Computed values

[r²SCAN] tetragonal AlRu4Zr5 [P4/mmm]: volume-normalised absorption cross-section of a small spherical particle in water over 400–700 nm = 10 μm²/μm³, volume-normalised absorption cross-section of a small spherical particle in water over 700–1350 nm = 4.1 μm²/μm³
[r²SCAN] hexagonal PbAgLu [P-62m]: volume-normalised absorption cross-section of a small spherical particle in water over 400–700 nm = 10 μm²/μm³, volume-normalised absorption cross-section of a small spherical particle in water over 700–1350 nm = 3.5 μm²/μm³
[r2SCAN+rVV10] rhombohedral Hf2Te3 [R-3]: volume-normalised absorption cross-section of a small spherical particle in water over 400–700 nm = 14 μm²/μm³, volume-normalised absorption cross-section of a small spherical particle in water over 700–1350 nm = 8.8 μm²/μm³
[r²SCAN] D03 Mg3Pr: volume-normalised absorption cross-section of a small spherical particle in water over 400–700 nm = 18 μm²/μm³, volume-normalised absorption cross-section of a small spherical particle in water over 700–1350 nm = 5.1 μm²/μm³
[r²SCAN] monoclinic Au5Ag6Pt [C2/m]: volume-normalised absorption cross-section of a small spherical particle in water over 400–700 nm = 33 μm²/μm³, volume-normalised absorption cross-section of a small spherical particle in water over 700–1350 nm = 2.4 μm²/μm³
[r²SCAN] monoclinic RhYCaGe2 [C2/m]: volume-normalised absorption cross-section of a small spherical particle in water over 400–700 nm = 18 μm²/μm³, volume-normalised absorption cross-section of a small spherical particle in water over 700–1350 nm = 6.3 μm²/μm³
[r²SCAN] orthorhombic Sn2PdLa5 [Pbam]: volume-normalised absorption cross-section of a small spherical particle in water over 400–700 nm = 20 μm²/μm³, volume-normalised absorption cross-section of a small spherical particle in water over 700–1350 nm = 6.1 μm²/μm³
[r²SCAN] cubic ZnRhYLa [F-43m]: volume-normalised absorption cross-section of a small spherical particle in water over 400–700 nm = 17 μm²/μm³, volume-normalised absorption cross-section of a small spherical particle in water over 700–1350 nm = 8.4 μm²/μm³
[r²SCAN] cubic AlZrAg2 [Fm-3m]: volume-normalised absorption cross-section of a small spherical particle in water over 400–700 nm = 15 μm²/μm³, volume-normalised absorption cross-section of a small spherical particle in water over 700–1350 nm = 7.0 μm²/μm³
[r²SCAN] cubic InAg4Ca [F-43m]: volume-normalised absorption cross-section of a small spherical particle in water over 400–700 nm = 20 μm²/μm³, volume-normalised absorption cross-section of a small spherical particle in water over 700–1350 nm = 4.8 μm²/μm³
[r²SCAN] hexagonal GeNb3S6 [P6_3/mcm]: volume-normalised absorption cross-section of a small spherical particle in water over 400–700 nm = 7.5 μm²/μm³, volume-normalised absorption cross-section of a small spherical particle in water over 700–1350 nm = 1.2 μm²/μm³
[r²SCAN] tetragonal Zn3AuSr [I4mm]: volume-normalised absorption cross-section of a small spherical particle in water over 400–700 nm = 22 μm²/μm³, volume-normalised absorption cross-section of a small spherical particle in water over 700–1350 nm = 3.4 μm²/μm³
[r²SCAN] orthorhombic RhW3Ta4 [Pmmm]: volume-normalised absorption cross-section of a small spherical particle in water over 400–700 nm = 13 μm²/μm³, volume-normalised absorption cross-section of a small spherical particle in water over 700–1350 nm = 3.4 μm²/μm³
[r²SCAN] LaNiIn5 [P4/mmm]: volume-normalised absorption cross-section of a small spherical particle in water over 400–700 nm = 14 μm²/μm³, volume-normalised absorption cross-section of a small spherical particle in water over 700–1350 nm = 4.3 μm²/μm³
[r²SCAN] tetragonal SnZn2Ir4Ti [P4/mmm]: volume-normalised absorption cross-section of a small spherical particle in water over 400–700 nm = 9.7 μm²/μm³, volume-normalised absorption cross-section of a small spherical particle in water over 700–1350 nm = 5.0 μm²/μm³
[r²SCAN] cubic Ga12NiLu4 [Im-3m]: volume-normalised absorption cross-section of a small spherical particle in water over 400–700 nm = 10 μm²/μm³, volume-normalised absorption cross-section of a small spherical particle in water over 700–1350 nm = 3.2 μm²/μm³
[r²SCAN] SrZnGaAl2 [I4mm]: volume-normalised absorption cross-section of a small spherical particle in water over 400–700 nm = 10 μm²/μm³, volume-normalised absorption cross-section of a small spherical particle in water over 700–1350 nm = 5.8 μm²/μm³
[r²SCAN] monoclinic Ga2RuMg [P2_1/c]: volume-normalised absorption cross-section of a small spherical particle in water over 400–700 nm = 13 μm²/μm³, volume-normalised absorption cross-section of a small spherical particle in water over 700–1350 nm = 5.7 μm²/μm³
[r2SCAN+rVV10] Sn4SbSe3 [I4/mmm]: volume-normalised absorption cross-section of a small spherical particle in water over 400–700 nm = 9.7 μm²/μm³, volume-normalised absorption cross-section of a small spherical particle in water over 700–1350 nm = 3.1 μm²/μm³
[r²SCAN] tetragonal SnIrY2 [P4/mmm]: volume-normalised absorption cross-section of a small spherical particle in water over 400–700 nm = 16 μm²/μm³, volume-normalised absorption cross-section of a small spherical particle in water over 700–1350 nm = 4.9 μm²/μm³
[r²SCAN] orthorhombic Zr3Se4 [Cmmm]: volume-normalised absorption cross-section of a small spherical particle in water over 400–700 nm = 32 μm²/μm³, volume-normalised absorption cross-section of a small spherical particle in water over 700–1350 nm = 7.8 μm²/μm³
[r²SCAN] tetragonal CdPt5P [P4/mmm]: volume-normalised absorption cross-section of a small spherical particle in water over 400–700 nm = 13 μm²/μm³, volume-normalised absorption cross-section of a small spherical particle in water over 700–1350 nm = 3.8 μm²/μm³
[r²SCAN] trigonal In2Zn2ScLa [P3m1]: volume-normalised absorption cross-section of a small spherical particle in water over 400–700 nm = 17 μm²/μm³, volume-normalised absorption cross-section of a small spherical particle in water over 700–1350 nm = 4.6 μm²/μm³
[r²SCAN] triclinic NbZr3Sc [P-1]: volume-normalised absorption cross-section of a small spherical particle in water over 400–700 nm = 13 μm²/μm³, volume-normalised absorption cross-section of a small spherical particle in water over 700–1350 nm = 4.1 μm²/μm³
[r²SCAN] tetragonal Al3AuRh2 [P4/mmm]: volume-normalised absorption cross-section of a small spherical particle in water over 400–700 nm = 23 μm²/μm³, volume-normalised absorption cross-section of a small spherical particle in water over 700–1350 nm = 4.7 μm²/μm³
[r²SCAN] Rh2CoSb [I4/mmm]: volume-normalised absorption cross-section of a small spherical particle in water over 400–700 nm = 12 μm²/μm³, volume-normalised absorption cross-section of a small spherical particle in water over 700–1350 nm = 4.9 μm²/μm³
[r²SCAN] Hf2CuAu [P4mm]: volume-normalised absorption cross-section of a small spherical particle in water over 400–700 nm = 10 μm²/μm³, volume-normalised absorption cross-section of a small spherical particle in water over 700–1350 nm = 4.9 μm²/μm³
[r²SCAN] La3MgPd2 [P4/mmm]: volume-normalised absorption cross-section of a small spherical particle in water over 400–700 nm = 22 μm²/μm³, volume-normalised absorption cross-section of a small spherical particle in water over 700–1350 nm = 7.8 μm²/μm³
[r²SCAN] cubic ZnNi4Y [F-43m]: volume-normalised absorption cross-section of a small spherical particle in water over 400–700 nm = 21 μm²/μm³, volume-normalised absorption cross-section of a small spherical particle in water over 700–1350 nm = 3.9 μm²/μm³
[r²SCAN] orthorhombic PdMgSc [Cmcm]: volume-normalised absorption cross-section of a small spherical particle in water over 400–700 nm = 26 μm²/μm³, volume-normalised absorption cross-section of a small spherical particle in water over 700–1350 nm = 6.5 μm²/μm³
[r²SCAN] orthorhombic Ga3Ni [Cmcm]: volume-normalised absorption cross-section of a small spherical particle in water over 400–700 nm = 9.6 μm²/μm³, volume-normalised absorption cross-section of a small spherical particle in water over 700–1350 nm = 3.2 μm²/μm³
[r²SCAN] Mn2TiSb [Fm-3m]: volume-normalised absorption cross-section of a small spherical particle in water over 400–700 nm = 14 μm²/μm³, volume-normalised absorption cross-section of a small spherical particle in water over 700–1350 nm = 4.1 μm²/μm³